First-principles data

crystal; symmetry; system; method; remark; result
cubic tungsten; Im-3m; gallium atoms randomly occupying tungsten lattice sites, c = 12.0/100 per lattice site, no phonons, direction-averaged; r2SCAN + Kubo-Greenwood on PBEsol geometries; spin-orbit coupling, which is left out, would probably raise it; "residual resistivity 132 μΩ cm; residual resistivity per defect concentration 11 μΩ cm per % of sites"
MoSi2; I4/mmm; antisite disorder, long-range order parameter 0.76, where 1 is ordered and 0 random, begun with parallel moments, atoms at rest, averaged over directions, two spin channels in parallel; PBEsol + Kubo-Greenwood; "not checked against measurements; the true value may be far higher, owing to localization; the host has few or slow carriers, so it may be off severalfold; run without spin, though such a defect may be magnetic; relaxed without spin"; residual resistivity 399 μΩ cm
cubic niobium; Im-3m; randomly located carbon interstitial defects (C_i), c = 6.0/100 per lattice site, no phonons, direction-averaged; PBEsol + Kubo-Greenwood; not checked against measurements; "residual resistivity 28.2 μΩ cm; residual resistivity per defect concentration 4.7 μΩ cm per % of sites"
cubic rhodium; Fm-3m; iodine atoms randomly occupying rhodium lattice sites, c = 2.9/100 per lattice site, no phonons, direction-averaged; LDA + Kubo-Greenwood on PBEsol geometries; -; "residual resistivity 12.7 μΩ cm; residual resistivity per defect concentration 4.4 μΩ cm per % of sites"
orthorhombic titanium disilicide; Fddd; niobium atoms randomly occupying titanium lattice sites, c = 11.9/100 per lattice site, or 36% relative to Ti sites only, static ions, directional average; r2SCAN + Kubo-Greenwood on PBEsol geometries; the extrapolation to zero broadening is over 20% unsure; "residual resistivity 20.6 μΩ cm; residual resistivity per defect concentration 1.7 μΩ cm per % of sites"
cubic ruthenium aluminide; Pm-3m; zinc atoms randomly occupying ruthenium lattice sites, c = 2.8/100 per lattice site, or 6% relative to Ru sites only, static ions, directional average; r2SCAN + Kubo-Greenwood on PBEsol geometries; -; "residual resistivity 16.8 μΩ cm; residual resistivity per defect concentration 5.9 μΩ cm per % of sites"
cubic AlZr3; Pm-3m; aluminum atoms randomly occupying zirconium lattice sites, c = 5.8/100 per lattice site, or 8% relative to Zr sites only, static ions, directional average; PBEsol + Kubo-Greenwood; -; "residual resistivity 116 μΩ cm; residual resistivity per defect concentration 20 μΩ cm per % of sites"
cubic tantalum; Im-3m; germanium atoms randomly occupying tantalum lattice sites, c = 3.0/100 per lattice site, no phonons, direction-averaged; PBEsol + Kubo-Greenwood; -; "residual resistivity 16.9 μΩ cm; residual resistivity per defect concentration 5.6 μΩ cm per % of sites"
hexagonal Al3Zr4; P6/mmm; aluminum atoms randomly occupying zirconium lattice sites, c = 6.2/100 per lattice site, or 11% relative to Zr sites only, static ions, directional average; PBEsol + Kubo-Greenwood; -; "residual resistivity 106 μΩ cm; residual resistivity per defect concentration 17 μΩ cm per % of sites"
cubic copper; Fm-3m; zinc atoms randomly occupying copper lattice sites, c = 5.8/100 per lattice site, no phonons, direction-averaged; r2SCAN + Kubo-Greenwood on PBEsol geometries; -; "residual resistivity 1.2 μΩ cm; residual resistivity per defect concentration 0.21 μΩ cm per % of sites"
tetragonal copper dialuminide; I4/mcm; platinum atoms randomly occupying copper lattice sites, c = 11.9/100 per lattice site, or 36% relative to Cu sites only, static ions, directional average; PBEsol + Kubo-Greenwood; -; "residual resistivity 16.5 μΩ cm; residual resistivity per defect concentration 1.4 μΩ cm per % of sites"
cubic molybdenum; Im-3m; manganese atoms randomly occupying molybdenum lattice sites, 12.0 for every 100 sites of the host lattice, starting from ferromagnetic order, stationary atoms, mean over transport directions, conductivities of both spins summed; PBEsol + Kubo-Greenwood; "spin mixing could raise it severalfold; functionals differ widely on it; from only two cells"; "residual resistivity 6.9 μΩ cm; residual resistivity per defect concentration 0.58 μΩ cm per % of sites"
hexagonal ruthenium; P6_3/mmc; titanium atoms randomly occupying ruthenium lattice sites, c = 3.1/100 per lattice site, no phonons, direction-averaged; LDA + Kubo-Greenwood on PBEsol geometries; -; "residual resistivity 11.0 μΩ cm; residual resistivity per defect concentration 3.5 μΩ cm per % of sites"
cubic ScAl2; Fd-3m; anti-site disordering, chemical long-range order 0.01 on a scale from 0 for random to 1 for ordered, stationary atoms, mean over directions; LDA + Kubo-Greenwood on PBEsol geometries; "not checked against measurements; the lattice partly rebuilt itself on relaxing; a cell changed shape, which a film might not allow"; residual resistivity 136 μΩ cm
cubic rhodium aluminide; Pm-3m; tungsten atoms randomly occupying rhodium lattice sites, c = 2.8/100 per lattice site, or 6% relative to Rh sites only, static ions, directional average; PBEsol + Kubo-Greenwood; the extrapolation to zero broadening is over 20% unsure; "residual resistivity 69.7 μΩ cm; residual resistivity per defect concentration 25 μΩ cm per % of sites"
cubic titanium nitride; Fm-3m; copper atoms randomly occupying titanium lattice sites, c = 12.0/100 per lattice site, or 24% relative to Ti sites only, static ions, directional average; PBEsol + Kubo-Greenwood; -; "residual resistivity 237 μΩ cm; residual resistivity per defect concentration 20 μΩ cm per % of sites"
Al3Sc; Pm-3m; randomly placed Ga atoms on Al sites, 25.0 per 100 lattice sites, or 33% of the Al sites, atoms at rest, averaged over directions; LDA + Kubo-Greenwood on PBEsol geometries; the extrapolation to zero broadening is over 20% unsure; "residual resistivity 5.6 μΩ cm; residual resistivity per defect concentration 0.22 μΩ cm per % of sites"
cubic nickel monoaluminide; Pm-3m; fluorine atoms randomly occupying nickel lattice sites, c = 11.8/100 per lattice site, or 24% relative to Ni sites only, static ions, directional average; LDA + Kubo-Greenwood on PBEsol geometries; the lattice partly rebuilt itself on relaxing; "residual resistivity 110 μΩ cm; residual resistivity per defect concentration 9.3 μΩ cm per % of sites"
cubic cobalt disilicide; Fm-3m; chlorine atoms randomly occupying cobalt lattice sites, c = 5.8/100 per lattice site, or 17% relative to Co sites only, static ions, directional average; PBEsol + Kubo-Greenwood; "many defects may have changed form on relaxing; not fully relaxed"; "residual resistivity 204 μΩ cm; residual resistivity per defect concentration 35 μΩ cm per % of sites"
cubic aluminum; Fm-3m; palladium atoms randomly occupying aluminum lattice sites, c = 12.0/100 per lattice site, no phonons, direction-averaged; PBEsol + Kubo-Greenwood; -; "residual resistivity 24.9 μΩ cm; residual resistivity per defect concentration 2.1 μΩ cm per % of sites"
orthorhombic titanium monosilicide; Pnma; randomly distributed Si vacancies, defects on 6.2 out of 100 sites in the crystal or 12% of silicon positions, ferromagnetic start, no atomic motion, orientational average, majority and minority spins conducting in parallel; LDA + Kubo-Greenwood on PBEsol geometries; "spin mixing could raise it; may be somewhat high, as the method gives the perfect crystal a resistivity too; the host has few or slow carriers, so it may be off severalfold; relaxed without spin"; "residual resistivity 157 μΩ cm; residual resistivity per defect concentration 25 μΩ cm per % of sites"
cubic platinum dialuminide; Fm-3m; aluminum atoms randomly occupying platinum lattice sites, c = 5.8/100 per lattice site, or 17% relative to Pt sites only, static ions, directional average; LDA + Kubo-Greenwood on PBEsol geometries; spin-orbit coupling, which is left out, would probably raise it; "residual resistivity 16.0 μΩ cm; residual resistivity per defect concentration 2.8 μΩ cm per % of sites"
Ni5Al3 (amorphous); -; melt-quenched, collinear FM start, phonons neglected, parallel-resistor sum over the spin channels; LDA + Kubo-Greenwood on PBEsol geometries; "the same calculation in PBEsol missed its lab check on glasses; spin mixing could raise it; a learned potential made the glass"; residual resistivity 84.5 μΩ cm
hexagonal cobalt; P6_3/mmc; randomly located boron interstitial defects (B_i), 3.1 for every 100 sites of the host lattice, starting from ferromagnetic order, stationary atoms, mean over transport directions, conductivities of both spins summed; r2SCAN + Kubo-Greenwood on PBEsol geometries; "not checked against measurements; spin mixing could raise it; functionals differ widely on it; this functional tends to overestimate metals' moments"; "residual resistivity 14.7 μΩ cm; residual resistivity per defect concentration 4.7 μΩ cm per % of sites"
cubic hafnium nitride; Fm-3m; fluorine atoms randomly occupying nitrogen lattice sites, c = 12.0/100 per lattice site, or 24% relative to N sites only, static ions, directional average; LDA + Kubo-Greenwood on PBEsol geometries; "the lattice partly rebuilt itself on relaxing; a cell changed shape, which a film might not allow"; "residual resistivity 157 μΩ cm; residual resistivity per defect concentration 13 μΩ cm per % of sites"
WC; P-6m2; randomly placed F atoms on C sites, 2.9 per 100 lattice sites, or 6% of the C sites, atoms at rest, averaged over directions; LDA + Kubo-Greenwood on PBEsol geometries; "over 15% unsure, as the sampled cells differ; the extrapolation to zero broadening is over 20% unsure"; "residual resistivity 40.4 μΩ cm; residual resistivity per defect concentration 14 μΩ cm per % of sites"
amorphous Co65Ti35; -; melt-quenched, begun with parallel moments, atoms at rest, two spin channels in parallel; PBEsol + Kubo-Greenwood; "this method missed its lab check on glasses; spin mixing could raise it; a learned potential made the glass"; residual resistivity 149 μΩ cm